[harmonic transition-state theory on rev-vdW-DF2] elementary step AlF3* → AlF2* + F* on the Al-terminated (110) surface of γ-TiAl (remark: this method missed its lab check on barriers): log10 of the forward rate constant in s⁻¹ (200 °C) = 5.8, log10 of the forward rate constant in s⁻¹ (300 °C) = 7.1, log10 of the forward rate constant in s⁻¹ (400 °C) = 8.0, log10 of the backward rate constant in s⁻¹ (300 °C, per site at unit coverages) = 10.9, log10 of the reaction probability per collision from the gas (300 °C) = 0.0
[HSE06 + Boltzmann transport with a constant mean free path] RhBaGe3 (I4mm), r2SCAN-relaxed structure (remark: the same calculation in r2SCAN missed its lab check): apparent carrier density from the size of the mean Hall coefficient at 295 K = 5.12 ×10²² cm⁻³, Hall mobility at 295 K per nm of mean free path = 0.583 cm²/(V s)
[r2SCAN + SOC + Boltzmann transport with a constant relaxation time] PbHgSr (P6_3mc), r2SCAN-relaxed structure (remark: the same calculation in r2SCAN missed its lab check on Hall coefficients for a constant mean free path): ordinary weak-field Hall coefficient at 295 K (negative if electron-like) (field along a) = -34.5 ×10⁻¹⁰ m³/C, ordinary weak-field Hall coefficient at 295 K (negative if electron-like) (field along c) = -71.8 ×10⁻¹⁰ m³/C, ordinary weak-field Hall coefficient at 295 K (negative if electron-like) (averaged over directions) = -46.9 ×10⁻¹⁰ m³/C
[r2SCAN on HSE06 geometries] ZrHfO4 (Pc), Ti dopant on a Hf site (Ti_Hf), polar orthorhombic phase, Hf and Zr in alternate (001) planes, charge +1, spin 1/2, about C1 symmetry, nucleus: O with 2 Hf at 2.06 to 2.12 Å and 1 Zr at 2.18 Å, 2.72 Å from the atom with the most spin (remark: a lower, rearranged state exists): quadrupole coupling eQVzz/h of ¹⁷O = 0.77 MHz, net spin on the atom (in its Voronoi cell) = 0.051 electrons
[HSE06 hybrid DFT] anatase TiO2 (I41/amd), interstitial Mo (remark: a lower state may be missing; an unsure finite-size correction; this method missed its lab check on levels): emission width at 300 K (hole capture at charge +5) = 0.66 eV
[r2SCAN meta-GGA] amorphous In-Ga-Zn oxide (In:Ga:Zn = 4:1:1), Ga atom (bonded to 4 O; 3.59 Å from the defect) at an O vacancy (charge 0; the missing O was bonded to 3 In and 1 Zn; nearest metals In at 1.9 Å, In at 2.0 Å, In at 2.4 Å, Zn at 2.7 Å and Ga at 3.6 Å) (remark: not checked against measurements; a learned potential made the glass; it may ionize in a larger cell; with the core hole its sign may differ): initial-state Ga 1s binding-energy shift (relative to its element's mean in the defect-free film) = -0.30 eV, initial-state Ga 1s binding-energy shift (relative to the same atom without the defect) = 0.01 eV
[transition-state theory on r2SCAN+rVV10] otherwise H-passivated Si(001)-2×1 surface, reaction SiHCl3(g) → SiHCl2* + Cl* (dissociative adsorption; SiHCl2 goes to the Sn atom and Cl to the Si atom) at the two atoms of one dimer (bare Si and bare Sn), cell cross-section 2.36 nm² parallel to the surface (remark: this method missed its lab check on barriers): log10 of the rate constant of crossing the barrier in s⁻¹ (from the adsorbed state, 800 °C) = 9.7, log10 of the rate constant of crossing the barrier in s⁻¹ (from the adsorbed state, 1000 °C) = 10.0
[harmonic transition-state theory on rev-vdW-DF2] breakdown of CHOH already adsorbed on ruthenium (10-11) into CH* and OH* (remark: this method missed its lab check on barriers): log10 of the forward rate constant in s⁻¹ (200 °C) = 10.6, log10 of the forward rate constant in s⁻¹ (300 °C) = 11.0, log10 of the forward rate constant in s⁻¹ (400 °C) = 11.3, log10 of the backward rate constant in s⁻¹ (300 °C, per site at unit coverages) = -5.0
[r2SCAN molecular dynamics] Si(100)-(2×1) surface with all dimers doubly occupied by F (one per dimer atom), one impact of a neutral 35 eV Ar atom, incident along the normal, on a line that passes 1.31 Å from Si 2.5 Å below the top and 0.63 Å from Si 3.9 Å below the top, slab at 0 K, depths below the host's highest atom, negative above it (remark: one trajectory, not a mean): depth of the projectile (at 1 fs) = -3.99 Å, depth of the projectile (at 6 fs) = -3.34 Å, depth of the projectile (at 11 fs) = -2.69 Å, depth of the projectile (at 16.1 fs) = -2.04 Å, depth of the projectile (at 21.2 fs) = -1.39 Å, depth of the projectile (at 26.3 fs) = -0.74 Å
[PBE0-D3(BJ)] gas-phase reaction [Al(NHtBu)3]2 → 2 Al(NHtBu)3 (remark: not checked against measurements): dissociation enthalpy at 298 K = 238.4 kJ/mol, reaction entropy at 298 K and 1 bar = 242 J/(mol K)
[DFT (PBEsol)] otherwise H-covered Ge(110), band of the antisymmetric deformation of CH3 bonded to Si (2 modes per cell) at the reacting site after the step SiH3CH3(g) → SiH2CH3* + H* (at two bonded surface atoms (bare Ge and bare Ge)), 1.4 nm² cell (remark: not checked against measurements; the product may have lower forms): infrared intensity (per cell, field normal to the surface) = 2.0 km/mol
[r2SCAN+rVV10] amorphous SiO2 with 4.1 OH per nm², C atom (in C7H6O; bonded to H, O and C, and to O of the surface) of reacted benzaldehyde (inserted into a surface Si-O bond), coverage 0.69 per nm² (remark: one small patch, and a learned potential made the glass; the surface is metastable, as it has a lower form; other products may be lower): bond length C-H = 1.10 Å, bond length C-O = 1.43 Å, bond length C-C = 1.50 Å, bond length C-O (to the surface) = 1.40 Å, height above the adsorbate-free surface's top heavy atom = -1.1 Å
[r2SCAN meta-GGA] amorphous InGaZnO4 with a low mass density of 5.53 g cm⁻³, Ga atom (neighbours O at 1.86, 1.89 and 1.92 Å; H at 1.54 Å; nearest metal Ga at 2.75 Å; 1.54 Å from the defect) at an O vacancy holding one H (charge -1; as H on metal; the missing O was bonded to 3 In and 1 Ga; nearest metals Ga at 1.9 Å, In at 2.6 Å, In at 2.7 Å, In at 3.1 Å and Ga at 3.2 Å) (remark: such values missed their lab check; a learned potential made the glass; metals trap two of the electrons, and in HSE06 such forms are almost never as stable as charge +1; includes a lasting rearrangement of the glass): quadrupole coupling C_Q of ⁷¹Ga = -33.7 MHz, field-gradient asymmetry η = 0.41
[HSE06 hybrid DFT] wurtzite AlN doped with 16.7% Y on the cation sites, with the dopants aligned in continuous columns along the c axis, Al40Y8N48 periodic cell, no epitaxial constraint, relaxed lattice, free of domain walls (remark: not checked against measurements): piezoelectric constant e33 = 1.73 C/m², piezoelectric constant e31 = -0.68 C/m², piezoelectric constant e15 = -0.38 C/m², piezoelectric constant e31,f of a clamped film = -1.29 C/m²
[r2SCAN+rVV10] parallel bilayer of SnS2 on GaSe in AbbA AbC stacking, sites labeled bottom to top, uppercase for anions and lowercase for cations, strained to the same lattice parameter (remark: not checked against measurements): energy relative to AbbA BcA stacking = 71.91 meV per unit cell, interlayer spacing between the facing atomic planes = 3.865 Å, electrostatic potential step (vacuum above minus below) = -14.8 mV
[transition-state theory on RPBE with r2SCAN+rVV10's prefactor] a single Ti adatom on Cu(100) (remark: the same calculation in r2SCAN+rVV10 missed its lab check on barriers): rate per path of hopping in the easiest direction (25 °C) = 100000 s⁻¹, rate per path of hopping in the easiest direction (100 °C) = 3.3e+06 s⁻¹, rate per path of hopping in the easiest direction (250 °C) = 1.8e+08 s⁻¹, rate per path of hopping in the easiest direction (400 °C) = 1.6e+09 s⁻¹
[HSE06 hybrid DFT] interstitial H near the interface of amorphous Al2O3 on amorphous InGaZn4O7, 1.5 Å into the amorphous Al2O3 from interface 2, bonded to 1 O at charge +1, bonded to 2 Al at charge -1 (remark: one site in one model; a metastable level; this method missed its lab check): transition level above valence band of amorphous InGaZn4O7 (0/-1) = 1.51 eV, transition level below conduction band of amorphous InGaZn4O7 (0/-1) = 0.96 eV, transition level above valence band of amorphous Al2O3 (0/-1) = 1.53 eV, transition level below conduction band of amorphous Al2O3 (0/-1) = 3.91 eV
[r2SCAN+rVV10//rev-vdW-DF2] the reaction CH2CHC* → CHCHC* + H* on Si-terminated TiSi(210) (axes b < c < a) (remark: not checked against measurements): reaction energy (each species adsorbed separately) = 0.13 eV
[ωB97M-V//ωB97X-D3(BJ)] CuCl(N2) → Cu(N2) + Cl (gas phase) (remark: not checked against measurements; a ligand is only loosely held, with no true bond): bond dissociation energy at 0 K = 4.75 eV
[scalar-relativistic CCSD(T)] Xe–Ir pair (neutral atoms, isolated), zero of energy at infinitely separated atoms, lowest electronic state obtained (remark: not checked against measurements): interaction energy (0.45 Å apart) = 6135.4 eV, interaction energy (0.5 Å apart) = 4429.1 eV, interaction energy (0.6 Å apart) = 2476.7 eV, interaction energy (0.7 Å apart) = 1434.7 eV, interaction energy (0.8 Å apart) = 858.2 eV, interaction energy (0.9 Å apart) = 534.4 eV
[HISS] monoclinic HfO2, N interstitial defect (N_i), total spin moment of 1 μB in the 0 charge state and 0 μB in the -1 charge state (remark: such values missed their lab check): vertical emission energy if radiative (electron capture at charge 0) = 1.46 eV, vertical photoionization energy (electron release from charge -1) = 5.09 eV
[ωB97M-V/SMD//B3LYP-D4] aqueous oxidation of the Si-Si bond of Si(BH3⁻)(SiH3)(OH)-SiH3 (a cluster model of silicon with boron) by HO2⁻, with 3 extra water molecules treated explicitly, 1 mol L⁻¹ etchant, oxidation via a multistep mechanism (remark: this method missed its lab check; continuum solvation is poor at so high a charge): Gibbs energy of the reactant complex relative to the separated reactants (25 °C) = 15.4 kJ/mol, Gibbs energy of the first transition state relative to the separated reactants (Si-O forms, 25 °C) = 37.2 kJ/mol, Gibbs energy of the intermediate relative to the separated reactants (with the bond whole, 25 °C) = 32.4 kJ/mol, Gibbs energy of the second transition state relative to the separated reactants (Si-O forms, Si-Si breaks and O-O breaks, 25 °C) = 59.9 kJ/mol, Gibbs energy of the product complex relative to the separated reactants (25 °C) = -509.5 kJ/mol
[rev-vdW-DF2//r2SCAN+rVV10] (01-12) InF3 surface, reaction In* + 3 F* + HI(g) → In vacancy + InF2I(g) + HF(g) at a top In atom (originally bonded to 6 F), simulation cell with a 1.17 nm² cross-section parallel to the surface (remark: r2SCAN+rVV10 missed its lab check on which materials etch): overall reaction energy per atom removed = 3.28 eV
[DFT (PBEsol)] Al at the Σ11 (332)[1-10] symmetric tilt grain boundary in bcc Mo, 1.07 solute atoms per nm² (remark: the same calculation in r2SCAN missed its lab check): segregation energy from its most stable site in bulk Mo (negative if bound) (most stable site) = -0.07 eV